Calculated properties

* Ba₂Zn₃CdO₆ [#5]: HISS+SOC computed band gap 3.56 eV
* Ag₂HgBr₂I₂ [#1], +0.75% (010) biaxial strain: GFN1-xTB (tight binding) energy relative to the unstrained cell 0.224 meV/atom, mean in-plane stress, positive in tension 0.132 GPa
* SnPbGe₃Si₃ [#6], +1% (001) biaxial strain: HSE06 volume 25.3 Å³ per atom
* K₃ScNb₂O₈ [#164], at the lattice parameters of K₃LuNb₂O₈: SCAN+rVV10 computed smallest direct gap 4.537 eV
* In₃AlAs₂Sb₂ [#35], +0.5% strain applied along the [010] axis: HSE06 lattice constant a 8.773 Å, lattice constant b 8.865 Å, lattice constant c 6.212 Å, density 5.257 g/cm³, mean distance to the nearest neighbour 2.616 Å, shortest distance from As to its first shell of neighbours 2.518 Å
* LaAuPb [#186]: GGA-PBEsol (remark: without LO-TO splitting) highest zone-center phonon frequency 136 cm⁻¹
* Sc₂InTe [#160]: mBEEF density of states within about 0.2 eV of the Fermi level 0.753 states/eV per atom
* Fr₂WOCl₅ [#107], at a pressure of 8 GPa: GGA-PBEsol density of states within about 0.2 eV of the Fermi level 0.315 states/eV per atom
* LaTi₂Ni [#123]: GGA-PBEsol bulk modulus 82 GPa
* sodium indate [#122]: r²SCAN static dielectric constant 7.5
* L12 CrPd₃: LDA (remark: not the ground state) volume 13.6 Å³ per atom
* AgCoP [#216]: RPA@PBEsol (remark: doubtful: it includes the strain energy of another functional's geometry) formation energy 0.26 eV per atom
* Cu₃Ga₂Al [#123], at the lattice parameters of Ni₃Ga₂Al: r2SCAN-L density of states within about 0.2 eV of the Fermi level 0.314 states/eV per atom
* Ge₄Sn [#12]: r2SCAN+rVV10 density of states within about 0.4 eV of the Fermi level 0.036 states/eV per atom
* TiNbAgAl5 [P4/mmm]: r2SCAN+rVV10 density of states within about 0.2 eV of the Fermi level 0.704 states/eV per atom
* NbTaV [#74]: HSE06 (remark: without LO-TO splitting) highest zone-center phonon frequency 316 cm⁻¹
* RbInF₂Cl₂ [#123], at the lattice parameters of CsInF₂Cl₂: r²SCAN onset of strong absorption (10 per μm) 5.511 eV, reflectance at 589 nm 5.465 %, refractive index at 589 nm 1.610, extinction coefficient at 589 nm 0.000, refractive index at 193 nm 1.755, extinction coefficient at 193 nm 0.337
* In₅PAs₄ [#119]: GW (G0W0@HSE06) computed band gap 0.49 eV
* Mo₂NiRh [#65]: PET-OMat-S (machine-learned potential) shear modulus (Hill average) 112.3 GPa, Young's modulus (Hill average) 292.0 GPa, Poisson's ratio (Hill average) 0.300, longitudinal speed of sound in a polycrystal 6.123 km/s, transverse speed of sound in a polycrystal 3.275 km/s, elastic Debye temperature 451.7 K
* Cu₂CdGeS₂Se₂ [#42]: GGA-PBEsol shear modulus (Hill average) 26.49 GPa, Young's modulus (Hill average) 70.85 GPa, Poisson's ratio (Hill average) 0.337, longitudinal speed of sound in a polycrystal 4.512 km/s, transverse speed of sound in a polycrystal 2.235 km/s
* WAl₅ [#155], +3.6% strain applied along the [11̄00] axis: HSE06 computed band gap 0.00 eV
* Al₅P₂AsSb₂ [#160]: PET-OMAD-S (machine-learned potential) volume 24.1 Å³ per atom
* SrPdMnSi₂ [#22]: HSE06 (remark: doubtful) volume 19.0 Å³ per atom
* CsKLi₂ZrSe₄ [#3]: r²SCAN computed smallest direct gap 2.884 eV